Relaxed structures from a DFT study of Ge at the (10-13)[1-210] symmetric tilt grain boundary in hcp Ru

They can include metastable forms and reference structures, such as a clean host or a free molecule. Learned potentials proposed many of the starting structures, and made any amorphous part.

A periodic cell (GeRu131), relaxed in r2SCAN with the first 18 atoms held:
132
Lattice="8.1123 0 0 4.0562 8.2173 0 0 0 26.9493" pbc="T T T"
Ru 2.028 3.546 0
Ru 4.732 3.546 0
Ru 7.436 3.546 0
Ru 4.732 7.315 0
Ru 7.436 7.315 0
Ru 10.14 7.315 0
Ru 2.028 1.068 1.256
Ru 4.732 1.068 1.256
Ru 7.436 1.068 1.256
Ru 3.38 5.482 1.331
Ru 6.084 5.482 1.331
Ru 8.788 5.482 1.331
Ru 3.38 5.482 25.618
Ru 6.084 5.482 25.618
Ru 8.788 5.482 25.618
Ru 2.028 1.068 25.694
Ru 4.732 1.068 25.694
Ru 7.436 1.068 25.694
Ru 3.378 3.083 2.323
Ru 6.081 3.08 2.323
Ru 8.786 3.08 2.323
Ru 4.732 7.54 2.618
Ru 7.436 7.539 2.619
Ru 10.141 7.54 2.618
Ru 4.73 5.101 3.572
Ru 7.435 5.101 3.574
Ru 10.141 5.101 3.572
Ru 2.028 1.346 3.84
Ru 4.732 1.346 3.839
Ru 7.436 1.344 3.842
Ru 6.082 7.105 4.817
Ru 8.787 7.105 4.817
Ru 11.491 7.104 4.82
Ru 3.38 3.332 5.014
Ru 6.084 3.341 4.998
Ru 8.788 3.341 4.998
Ru 0.675 0.892 6.04
Ru 3.379 0.894 6.04
Ru 6.083 0.892 6.04
Ru 4.733 5.335 6.226
Ru 7.436 5.333 6.23
Ru 10.139 5.335 6.226
Ru 2.028 2.9 7.246
Ru 4.732 2.9 7.246
Ru 7.436 2.898 7.244
Ru 6.083 7.33 7.436
Ru 8.791 7.331 7.436
Ru 11.493 7.327 7.45
Ru 3.38 4.885 8.478
Ru 6.084 4.892 8.473
Ru 8.787 4.892 8.473
Ru 0.679 1.123 8.651
Ru 3.381 1.125 8.67
Ru 6.083 1.122 8.651
Ru 4.736 6.888 9.636
Ru 7.436 6.907 9.643
Ru 10.136 6.888 9.637
Ru 2.019 3.139 9.895
Ru 4.742 3.138 9.895
Ru 7.437 3.134 9.908
Ru 2.023 0.699 10.845
Ru 4.737 0.697 10.846
Ru 7.436 0.701 10.845
Ru 6.061 5.121 11.143
Ru 8.814 5.122 11.144
Ru 3.381 5.131 11.16
Ru 3.379 2.715 12.145
Ru 6.085 2.731 12.145
Ru 8.786 2.731 12.145
Ru 4.674 7.143 12.216
Ge 7.436 7.067 12.234
Ru 10.201 7.141 12.217
Ru 2.008 0.91 13.495
Ru 4.753 0.91 13.495
Ru 7.437 0.891 13.469
Ru 4.725 4.668 13.483
Ru 7.434 4.652 13.508
Ru 10.142 4.667 13.483
Ru 4.731 7.134 14.73
Ru 7.437 7.135 14.723
Ru 10.141 7.135 14.73
Ru 3.379 2.725 14.805
Ru 6.078 2.717 14.798
Ru 8.794 2.716 14.798
Ru 3.381 5.122 15.806
Ru 6.084 5.124 15.796
Ru 8.79 5.123 15.796
Ru 2.025 0.669 16.089
Ru 4.735 0.669 16.09
Ru 7.436 0.671 16.095
Ru 7.436 3.109 17.044
Ru 2.029 3.111 17.056
Ru 4.731 3.111 17.056
Ru 4.732 6.873 17.316
Ru 7.436 6.872 17.298
Ru 10.14 6.873 17.317
Ru 0.678 1.11 18.293
Ru 3.38 1.113 18.293
Ru 6.082 1.111 18.293
Ru 3.379 4.874 18.479
Ru 6.086 4.872 18.472
Ru 8.784 4.872 18.471
Ru 6.087 7.318 19.503
Ru 8.787 7.318 19.503
Ru 11.493 7.318 19.506
Ru 2.027 2.884 19.702
Ru 4.733 2.884 19.703
Ru 7.436 2.886 19.706
Ru 4.732 5.325 20.722
Ru 7.436 5.323 20.719
Ru 10.139 5.324 20.721
Ru 0.675 0.886 20.917
Ru 3.379 0.886 20.916
Ru 6.083 0.886 20.918
Ru 3.381 3.333 21.949
Ru 6.084 3.332 21.949
Ru 8.789 3.333 21.949
Ru 6.084 7.097 22.128
Ru 8.787 7.097 22.128
Ru 11.491 7.097 22.13
Ru 2.028 1.337 23.109
Ru 4.732 1.337 23.109
Ru 7.436 1.338 23.109
Ru 4.732 5.094 23.375
Ru 7.436 5.095 23.375
Ru 10.139 5.094 23.374
Ru 4.732 7.536 24.331
Ru 7.436 7.535 24.33
Ru 10.14 7.536 24.331
Ru 3.378 3.079 24.627
Ru 6.082 3.079 24.627
Ru 8.786 3.079 24.627

A periodic cell (GeRu131), relaxed in r2SCAN with the first 18 atoms held:
132
Lattice="8.1123 0 0 4.0562 8.2173 0 0 0 26.9493" pbc="T T T"
Ru 2.028 3.546 0
Ru 4.732 3.546 0
Ru 7.436 3.546 0
Ru 4.732 7.315 0
Ru 7.436 7.315 0
Ru 10.14 7.315 0
Ru 2.028 1.068 1.256
Ru 4.732 1.068 1.256
Ru 7.436 1.068 1.256
Ru 3.38 5.482 1.331
Ru 6.084 5.482 1.331
Ru 8.788 5.482 1.331
Ru 3.38 5.482 25.618
Ru 6.084 5.482 25.618
Ru 8.788 5.482 25.618
Ru 2.028 1.068 25.694
Ru 4.732 1.068 25.694
Ru 7.436 1.068 25.694
Ru 3.378 3.08 2.324
Ru 6.082 3.079 2.325
Ru 8.786 3.079 2.323
Ru 4.733 7.537 2.619
Ru 7.436 7.537 2.619
Ru 10.141 7.536 2.619
Ru 4.731 5.098 3.574
Ru 7.436 5.098 3.575
Ru 10.14 5.098 3.575
Ru 2.029 1.341 3.84
Ru 4.733 1.342 3.841
Ru 7.437 1.342 3.841
Ru 6.084 7.101 4.82
Ru 8.789 7.103 4.817
Ru 11.491 7.103 4.817
Ru 3.381 3.338 5.001
Ru 6.085 3.338 5
Ru 8.789 3.338 5.001
Ru 0.675 0.892 6.033
Ru 3.381 0.892 6.033
Ru 6.083 0.891 6.037
Ru 4.733 5.328 6.228
Ru 7.438 5.328 6.228
Ru 10.141 5.324 6.237
Ru 2.028 2.892 7.247
Ru 4.733 2.886 7.25
Ru 7.436 2.886 7.25
Ru 6.086 7.33 7.441
Ru 8.789 7.327 7.442
Ru 11.495 7.327 7.441
Ru 3.38 4.884 8.473
Ru 6.085 4.885 8.473
Ru 8.789 4.885 8.473
Ru 0.678 1.119 8.657
Ru 3.383 1.119 8.657
Ru 6.087 1.112 8.667
Ru 4.736 6.886 9.633
Ru 7.434 6.886 9.633
Ru 10.141 6.875 9.64
Ru 2.03 3.114 9.902
Ru 4.735 3.125 9.889
Ru 7.436 3.125 9.889
Ru 2.03 0.685 10.879
Ru 4.73 0.684 10.857
Ru 7.44 0.685 10.857
Ru 3.396 5.148 11.153
Ru 8.777 5.149 11.154
Ru 6.087 5.152 11.152
Ru 6.085 2.749 12.137
Ru 3.381 2.752 12.124
Ru 8.789 2.753 12.125
Ru 4.708 7.124 12.24
Ru 7.465 7.123 12.24
Ru 10.143 7.151 12.213
Ge 2.031 0.918 13.475
Ru 4.819 0.892 13.475
Ru 7.356 0.894 13.475
Ru 4.725 4.659 13.475
Ru 7.44 4.659 13.475
Ru 10.14 4.662 13.475
Ru 4.707 7.124 14.71
Ru 7.464 7.124 14.71
Ru 10.141 7.153 14.737
Ru 6.085 2.747 14.813
Ru 3.381 2.751 14.825
Ru 8.789 2.753 14.825
Ru 3.396 5.147 15.795
Ru 8.776 5.149 15.794
Ru 6.086 5.15 15.797
Ru 2.029 0.685 16.07
Ru 4.73 0.685 16.093
Ru 7.44 0.685 16.093
Ru 2.029 3.115 17.047
Ru 4.734 3.125 17.061
Ru 7.436 3.125 17.06
Ru 4.735 6.885 17.316
Ru 7.434 6.885 17.316
Ru 10.141 6.874 17.31
Ru 0.676 1.119 18.292
Ru 3.382 1.12 18.292
Ru 6.085 1.113 18.283
Ru 3.379 4.884 18.477
Ru 6.084 4.885 18.477
Ru 8.789 4.885 18.476
Ru 6.085 7.33 19.509
Ru 8.788 7.328 19.507
Ru 11.495 7.328 19.508
Ru 2.028 2.891 19.703
Ru 4.733 2.886 19.699
Ru 7.437 2.886 19.7
Ru 4.732 5.329 20.722
Ru 7.437 5.329 20.722
Ru 10.141 5.323 20.712
Ru 0.675 0.892 20.917
Ru 3.38 0.893 20.917
Ru 6.084 0.89 20.913
Ru 3.381 3.339 21.948
Ru 6.085 3.338 21.948
Ru 8.789 3.339 21.949
Ru 6.084 7.101 22.13
Ru 8.789 7.102 22.133
Ru 11.491 7.102 22.133
Ru 2.028 1.341 23.11
Ru 4.732 1.342 23.109
Ru 7.437 1.342 23.109
Ru 4.731 5.098 23.375
Ru 7.436 5.098 23.375
Ru 10.14 5.098 23.376
Ru 4.732 7.538 24.331
Ru 7.436 7.538 24.331
Ru 10.141 7.537 24.331
Ru 3.378 3.08 24.626
Ru 6.082 3.079 24.625
Ru 8.786 3.08 24.626

A periodic cell (GeRu131), relaxed in r2SCAN with the first 18 atoms held:
132
Lattice="8.1123 0 0 4.0562 8.2173 0 0 0 26.9493" pbc="T T T"
Ru 2.028 3.546 0
Ru 4.732 3.546 0
Ru 7.436 3.546 0
Ru 4.732 7.315 0
Ru 7.436 7.315 0
Ru 10.14 7.315 0
Ru 2.028 1.068 1.256
Ru 4.732 1.068 1.256
Ru 7.436 1.068 1.256
Ru 3.38 5.482 1.331
Ru 6.084 5.482 1.331
Ru 8.788 5.482 1.331
Ru 3.38 5.482 25.618
Ru 6.084 5.482 25.618
Ru 8.788 5.482 25.618
Ru 2.028 1.068 25.694
Ru 4.732 1.068 25.694
Ru 7.436 1.068 25.694
Ru 3.379 3.079 2.321
Ru 6.082 3.08 2.322
Ru 8.786 3.079 2.32
Ru 4.732 7.538 2.616
Ru 7.436 7.538 2.616
Ru 10.141 7.532 2.623
Ru 4.732 5.095 3.578
Ru 7.436 5.095 3.578
Ru 10.14 5.099 3.575
Ru 2.028 1.34 3.838
Ru 4.733 1.342 3.836
Ru 7.436 1.343 3.836
Ru 6.083 7.101 4.815
Ru 8.79 7.1 4.82
Ru 11.49 7.101 4.82
Ru 3.385 3.335 4.994
Ru 6.085 3.335 5.002
Ru 8.785 3.335 4.993
Ru 0.675 0.891 6.026
Ru 3.379 0.891 6.026
Ru 6.084 0.888 6.034
Ru 4.735 5.327 6.223
Ru 7.433 5.327 6.223
Ru 10.141 5.321 6.245
Ru 2.029 2.898 7.213
Ru 4.735 2.89 7.239
Ru 7.434 2.89 7.239
Ru 6.085 7.328 7.444
Ru 8.778 7.339 7.447
Ru 11.505 7.338 7.447
Ru 3.381 4.89 8.456
Ru 6.084 4.882 8.469
Ru 8.787 4.894 8.454
Ru 0.661 1.103 8.649
Ru 3.398 1.103 8.649
Ru 6.086 1.116 8.66
Ru 4.733 6.876 9.638
Ru 7.435 6.875 9.638
Ru 10.14 6.878 9.636
Ge 2.027 3.13 9.891
Ru 4.773 3.11 9.898
Ru 7.398 3.111 9.898
Ru 2.029 0.676 10.891
Ru 4.733 0.673 10.862
Ru 7.437 0.674 10.862
Ru 6.086 5.136 11.152
Ru 3.383 5.166 11.172
Ru 8.79 5.164 11.171
Ru 3.372 2.727 12.171
Ru 6.084 2.737 12.156
Ru 8.796 2.727 12.172
Ru 4.722 7.127 12.224
Ru 7.449 7.127 12.224
Ru 10.142 7.147 12.226
Ru 2.028 0.931 13.472
Ru 4.738 0.902 13.488
Ru 7.432 0.901 13.489
Ru 4.732 4.671 13.491
Ru 7.432 4.671 13.489
Ru 10.138 4.672 13.492
Ru 4.724 7.14 14.734
Ru 7.445 7.14 14.733
Ru 10.14 7.151 14.739
Ru 3.386 2.73 14.818
Ru 6.084 2.731 14.811
Ru 8.781 2.73 14.818
Ru 3.385 5.133 15.801
Ru 6.085 5.135 15.802
Ru 8.786 5.133 15.801
Ru 2.028 0.665 16.093
Ru 4.731 0.678 16.099
Ru 7.437 0.678 16.1
Ru 2.029 3.108 17.045
Ru 4.732 3.119 17.061
Ru 7.437 3.119 17.061
Ru 4.732 6.873 17.319
Ru 7.436 6.873 17.319
Ru 10.14 6.873 17.321
Ru 0.678 1.114 18.298
Ru 3.379 1.114 18.299
Ru 6.084 1.114 18.299
Ru 3.378 4.878 18.482
Ru 6.083 4.88 18.481
Ru 8.788 4.879 18.482
Ru 6.085 7.323 19.509
Ru 8.788 7.324 19.511
Ru 11.494 7.324 19.51
Ru 2.028 2.888 19.705
Ru 4.731 2.887 19.707
Ru 7.437 2.888 19.707
Ru 4.731 5.325 20.725
Ru 7.436 5.326 20.725
Ru 10.14 5.325 20.724
Ru 0.675 0.889 20.921
Ru 3.379 0.889 20.921
Ru 6.083 0.888 20.92
Ru 3.381 3.335 21.951
Ru 6.085 3.334 21.95
Ru 8.789 3.335 21.952
Ru 6.083 7.098 22.133
Ru 8.787 7.099 22.133
Ru 11.492 7.099 22.133
Ru 2.028 1.339 23.111
Ru 4.732 1.339 23.111
Ru 7.436 1.339 23.111
Ru 4.731 5.095 23.376
Ru 7.435 5.095 23.376
Ru 10.14 5.095 23.376
Ru 4.732 7.536 24.333
Ru 7.436 7.536 24.333
Ru 10.14 7.536 24.333
Ru 3.378 3.079 24.628
Ru 6.082 3.079 24.627
Ru 8.787 3.079 24.628

A periodic cell (GeRu131), relaxed in r2SCAN with the first 18 atoms held:
132
Lattice="8.1123 0 0 4.0562 8.2173 0 0 0 26.9493" pbc="T T T"
Ru 2.028 3.546 0
Ru 4.732 3.546 0
Ru 7.436 3.546 0
Ru 4.732 7.315 0
Ru 7.436 7.315 0
Ru 10.14 7.315 0
Ru 2.028 1.068 1.256
Ru 4.732 1.068 1.256
Ru 7.436 1.068 1.256
Ru 3.38 5.482 1.331
Ru 6.084 5.482 1.331
Ru 8.788 5.482 1.331
Ru 3.38 5.482 25.618
Ru 6.084 5.482 25.618
Ru 8.788 5.482 25.618
Ru 2.028 1.068 25.694
Ru 4.732 1.068 25.694
Ru 7.436 1.068 25.694
Ru 3.377 3.077 2.324
Ru 6.082 3.08 2.322
Ru 8.786 3.08 2.322
Ru 4.732 7.537 2.617
Ru 7.436 7.537 2.617
Ru 10.14 7.537 2.617
Ru 4.732 5.097 3.574
Ru 7.435 5.097 3.574
Ru 10.138 5.097 3.574
Ru 2.028 1.341 3.838
Ru 4.732 1.341 3.837
Ru 7.437 1.34 3.841
Ru 6.083 7.102 4.816
Ru 8.786 7.102 4.816
Ru 11.491 7.103 4.814
Ru 3.38 3.337 4.997
Ru 6.084 3.336 4.998
Ru 8.788 3.336 4.997
Ru 0.676 0.893 6.03
Ru 3.379 0.886 6.036
Ru 6.082 0.893 6.03
Ru 4.73 5.329 6.22
Ru 7.436 5.324 6.232
Ru 10.141 5.329 6.22
Ru 2.026 2.892 7.243
Ru 4.732 2.891 7.243
Ru 7.436 2.888 7.245
Ru 6.086 7.326 7.442
Ru 8.788 7.326 7.441
Ru 11.493 7.327 7.436
Ru 3.379 4.883 8.468
Ru 6.081 4.879 8.466
Ru 8.79 4.879 8.466
Ru 0.676 1.114 8.655
Ru 3.381 1.113 8.657
Ru 6.085 1.114 8.655
Ru 4.73 6.879 9.628
Ru 7.436 6.877 9.638
Ru 10.141 6.879 9.629
Ru 2.03 3.123 9.889
Ru 4.731 3.122 9.889
Ru 7.437 3.108 9.897
Ru 2.021 0.696 10.863
Ru 4.739 0.695 10.863
Ru 7.436 0.67 10.861
Ru 6.084 5.152 11.119
Ru 8.79 5.151 11.119
Ru 3.381 5.128 11.156
Ru 3.379 2.729 12.136
Ru 6.085 2.708 12.123
Ru 8.785 2.708 12.124
Ru 4.737 7.141 12.221
Ru 10.137 7.141 12.221
Ru 7.437 7.153 12.21
Ru 2.025 0.897 13.475
Ru 4.738 0.896 13.475
Ru 7.436 0.899 13.474
Ru 4.672 4.67 13.476
Ge 7.437 4.693 13.473
Ru 10.197 4.67 13.475
Ru 4.736 7.142 14.729
Ru 10.136 7.142 14.729
Ru 7.436 7.154 14.74
Ru 3.38 2.727 14.814
Ru 6.086 2.708 14.827
Ru 8.786 2.707 14.827
Ru 3.38 5.128 15.794
Ru 6.084 5.153 15.83
Ru 8.789 5.151 15.831
Ru 2.021 0.696 16.087
Ru 4.739 0.695 16.087
Ru 7.436 0.671 16.088
Ru 2.029 3.123 17.06
Ru 4.731 3.123 17.06
Ru 7.437 3.107 17.052
Ru 4.73 6.877 17.321
Ru 7.436 6.877 17.311
Ru 10.142 6.878 17.321
Ru 0.675 1.114 18.295
Ru 3.38 1.113 18.292
Ru 6.085 1.114 18.295
Ru 3.379 4.882 18.482
Ru 6.08 4.879 18.484
Ru 8.79 4.878 18.485
Ru 6.086 7.326 19.508
Ru 8.788 7.326 19.507
Ru 11.493 7.327 19.513
Ru 2.027 2.89 19.707
Ru 4.733 2.89 19.707
Ru 7.436 2.888 19.705
Ru 4.73 5.329 20.729
Ru 7.436 5.325 20.718
Ru 10.141 5.329 20.729
Ru 0.676 0.892 20.92
Ru 3.379 0.885 20.915
Ru 6.082 0.892 20.921
Ru 3.38 3.338 21.953
Ru 6.084 3.337 21.951
Ru 8.788 3.336 21.951
Ru 6.084 7.101 22.134
Ru 8.787 7.102 22.134
Ru 11.491 7.102 22.136
Ru 2.028 1.343 23.112
Ru 4.732 1.342 23.113
Ru 7.436 1.341 23.108
Ru 4.732 5.098 23.376
Ru 7.436 5.097 23.376
Ru 10.139 5.097 23.377
Ru 4.732 7.537 24.332
Ru 7.436 7.537 24.332
Ru 10.14 7.537 24.332
Ru 3.378 3.078 24.626
Ru 6.082 3.08 24.628
Ru 8.787 3.08 24.628

A periodic cell (GeRu131), relaxed in r2SCAN with the first 18 atoms held:
132
Lattice="8.1123 0 0 4.0562 8.2173 0 0 0 26.9493" pbc="T T T"
Ru 2.028 3.546 0
Ru 4.732 3.546 0
Ru 7.436 3.546 0
Ru 4.732 7.315 0
Ru 7.436 7.315 0
Ru 10.14 7.315 0
Ru 2.028 1.068 1.256
Ru 4.732 1.068 1.256
Ru 7.436 1.068 1.256
Ru 3.38 5.482 1.331
Ru 6.084 5.482 1.331
Ru 8.788 5.482 1.331
Ru 3.38 5.482 25.618
Ru 6.084 5.482 25.618
Ru 8.788 5.482 25.618
Ru 2.028 1.068 25.694
Ru 4.732 1.068 25.694
Ru 7.436 1.068 25.694
Ru 3.379 3.083 2.317
Ru 6.082 3.083 2.317
Ru 8.787 3.081 2.321
Ru 4.732 7.539 2.619
Ru 7.437 7.541 2.616
Ru 10.14 7.54 2.616
Ru 4.731 5.099 3.574
Ru 7.434 5.099 3.571
Ru 10.141 5.099 3.571
Ru 2.029 1.346 3.836
Ru 4.733 1.336 3.846
Ru 7.437 1.345 3.836
Ru 6.084 7.103 4.823
Ru 8.787 7.105 4.82
Ru 11.491 7.103 4.822
Ru 3.381 3.34 4.995
Ru 6.084 3.341 4.995
Ru 8.789 3.341 4.997
Ru 0.676 0.899 6.027
Ru 3.381 0.898 6.032
Ru 6.083 0.898 6.032
Ru 4.733 5.333 6.227
Ru 7.435 5.334 6.218
Ru 10.144 5.334 6.219
Ru 2.028 2.898 7.241
Ru 4.733 2.894 7.245
Ru 7.437 2.898 7.24
Ru 6.08 7.333 7.436
Ru 8.79 7.326 7.448
Ru 11.499 7.332 7.436
Ru 8.789 4.907 8.446
Ru 3.382 4.888 8.467
Ru 6.083 4.888 8.467
Ru 0.678 1.124 8.656
Ru 3.372 1.138 8.657
Ru 6.096 1.137 8.657
Ru 4.733 6.882 9.627
Ru 7.433 6.897 9.608
Ru 10.145 6.895 9.609
Ru 2.045 3.118 9.899
Ru 4.733 3.124 9.899
Ru 7.421 3.117 9.899
Ru 2.026 0.687 10.856
Ru 4.733 0.68 10.854
Ru 7.439 0.686 10.856
Ru 3.422 5.124 11.153
Ru 6.047 5.124 11.153
Ge 8.789 5.108 11.171
Ru 3.38 2.723 12.15
Ru 6.082 2.723 12.151
Ru 8.788 2.715 12.171
Ru 4.735 7.149 12.216
Ru 7.431 7.154 12.221
Ru 10.149 7.155 12.222
Ru 2.048 0.86 13.467
Ru 4.734 0.878 13.474
Ru 7.418 0.86 13.467
Ru 4.729 4.662 13.483
Ru 7.412 4.676 13.536
Ru 10.16 4.675 13.536
Ru 4.732 7.139 14.736
Ru 7.431 7.135 14.741
Ru 10.146 7.136 14.742
Ru 3.383 2.718 14.818
Ru 6.081 2.717 14.818
Ru 8.788 2.735 14.802
Ru 3.379 5.118 15.798
Ru 6.087 5.119 15.799
Ru 8.79 5.122 15.815
Ru 2.027 0.67 16.099
Ru 4.732 0.67 16.102
Ru 7.437 0.671 16.099
Ru 2.029 3.109 17.055
Ru 4.732 3.11 17.057
Ru 7.436 3.109 17.055
Ru 4.731 6.86 17.316
Ru 7.436 6.869 17.326
Ru 10.14 6.869 17.327
Ru 0.676 1.109 18.301
Ru 3.379 1.108 18.299
Ru 6.085 1.107 18.3
Ru 3.379 4.874 18.484
Ru 6.083 4.873 18.484
Ru 8.787 4.871 18.479
Ru 6.084 7.318 19.511
Ru 8.789 7.319 19.517
Ru 11.494 7.318 19.511
Ru 2.027 2.881 19.707
Ru 4.732 2.88 19.707
Ru 7.436 2.882 19.707
Ru 4.732 5.321 20.725
Ru 7.436 5.322 20.726
Ru 10.14 5.322 20.726
Ru 0.675 0.885 20.92
Ru 3.379 0.886 20.922
Ru 6.084 0.886 20.922
Ru 3.38 3.332 21.952
Ru 6.085 3.333 21.952
Ru 8.789 3.333 21.952
Ru 6.083 7.096 22.134
Ru 8.788 7.096 22.132
Ru 11.492 7.097 22.134
Ru 2.028 1.337 23.111
Ru 4.732 1.339 23.113
Ru 7.436 1.337 23.111
Ru 4.732 5.093 23.377
Ru 7.436 5.094 23.378
Ru 10.14 5.093 23.378
Ru 4.732 7.535 24.332
Ru 7.436 7.535 24.332
Ru 10.14 7.535 24.332
Ru 3.378 3.079 24.628
Ru 6.082 3.079 24.628
Ru 8.787 3.078 24.628

A periodic cell (GeRu131), relaxed in r2SCAN with the first 18 atoms held:
132
Lattice="8.1123 0 0 4.0562 8.2173 0 0 0 26.9493" pbc="T T T"
Ru 2.028 3.546 0
Ru 4.732 3.546 0
Ru 7.436 3.546 0
Ru 4.732 7.315 0
Ru 7.436 7.315 0
Ru 10.14 7.315 0
Ru 2.028 1.068 1.256
Ru 4.732 1.068 1.256
Ru 7.436 1.068 1.256
Ru 3.38 5.482 1.331
Ru 6.084 5.482 1.331
Ru 8.788 5.482 1.331
Ru 3.38 5.482 25.618
Ru 6.084 5.482 25.618
Ru 8.788 5.482 25.618
Ru 2.028 1.068 25.694
Ru 4.732 1.068 25.694
Ru 7.436 1.068 25.694
Ru 3.377 3.08 2.321
Ru 6.083 3.08 2.321
Ru 8.786 3.08 2.322
Ru 4.732 7.538 2.617
Ru 7.437 7.538 2.615
Ru 10.14 7.538 2.615
Ru 4.732 5.097 3.571
Ru 7.437 5.099 3.571
Ru 10.138 5.099 3.57
Ru 2.029 1.339 3.838
Ru 4.732 1.343 3.833
Ru 7.436 1.339 3.838
Ru 6.085 7.102 4.814
Ru 8.788 7.095 4.824
Ru 11.49 7.103 4.814
Ru 3.381 3.336 4.993
Ru 6.085 3.336 4.994
Ru 8.789 3.331 5.007
Ru 0.675 0.887 6.031
Ru 3.379 0.89 6.026
Ru 6.084 0.89 6.026
Ru 4.733 5.33 6.218
Ru 7.438 5.325 6.228
Ru 10.141 5.325 6.227
Ru 2.031 2.889 7.237
Ru 4.733 2.89 7.244
Ru 7.436 2.889 7.237
Ru 6.087 7.319 7.441
Ru 8.79 7.322 7.439
Ru 11.493 7.319 7.441
Ru 3.382 4.884 8.461
Ru 6.083 4.884 8.461
Ru 8.789 4.87 8.482
Ru 0.678 1.114 8.647
Ru 3.384 1.115 8.645
Ru 6.084 1.115 8.644
Ru 4.733 6.87 9.633
Ru 7.426 6.891 9.635
Ru 10.152 6.891 9.636
Ru 2.03 3.125 9.879
Ru 4.734 3.128 9.886
Ru 7.438 3.124 9.88
Ru 2.03 0.66 10.841
Ru 7.437 0.659 10.841
Ru 4.733 0.692 10.851
Ru 8.79 5.149 11.101
Ru 3.377 5.135 11.15
Ru 6.093 5.135 11.15
Ru 3.419 2.739 12.146
Ru 6.046 2.74 12.147
Ge 8.789 2.728 12.163
Ru 4.735 7.138 12.219
Ru 7.446 7.143 12.21
Ru 10.135 7.143 12.21
Ru 2.053 0.849 13.492
Ru 7.415 0.848 13.493
Ru 4.734 0.879 13.479
Ru 4.73 4.674 13.476
Ru 7.42 4.689 13.512
Ru 10.152 4.687 13.512
Ru 4.732 7.17 14.749
Ru 7.414 7.165 14.731
Ru 10.164 7.165 14.731
Ru 3.379 2.731 14.81
Ru 6.086 2.73 14.81
Ru 8.788 2.745 14.831
Ru 3.382 5.135 15.812
Ru 6.085 5.135 15.812
Ru 8.789 5.131 15.798
Ru 2.027 0.693 16.107
Ru 4.733 0.674 16.099
Ru 7.438 0.693 16.108
Ru 4.732 3.118 17.046
Ru 2.029 3.128 17.056
Ru 7.436 3.129 17.056
Ru 4.732 6.879 17.324
Ru 7.439 6.877 17.314
Ru 10.137 6.877 17.314
Ru 0.677 1.119 18.305
Ru 3.382 1.119 18.302
Ru 6.084 1.119 18.302
Ru 3.381 4.88 18.478
Ru 6.082 4.88 18.478
Ru 8.787 4.886 18.485
Ru 6.085 7.328 19.513
Ru 8.789 7.324 19.507
Ru 11.492 7.327 19.512
Ru 2.028 2.891 19.709
Ru 4.732 2.891 19.705
Ru 7.436 2.892 19.709
Ru 4.732 5.33 20.724
Ru 7.436 5.33 20.726
Ru 10.141 5.331 20.727
Ru 0.675 0.892 20.922
Ru 3.38 0.893 20.922
Ru 6.083 0.893 20.923
Ru 3.381 3.338 21.951
Ru 6.085 3.338 21.951
Ru 8.789 3.338 21.953
Ru 6.084 7.102 22.134
Ru 8.788 7.103 22.135
Ru 11.492 7.102 22.134
Ru 2.028 1.342 23.112
Ru 4.732 1.34 23.11
Ru 7.436 1.342 23.113
Ru 4.732 5.098 23.377
Ru 7.435 5.097 23.376
Ru 10.14 5.097 23.376
Ru 4.732 7.538 24.333
Ru 7.436 7.538 24.333
Ru 10.14 7.537 24.333
Ru 3.378 3.08 24.629
Ru 6.082 3.079 24.629
Ru 8.787 3.079 24.628
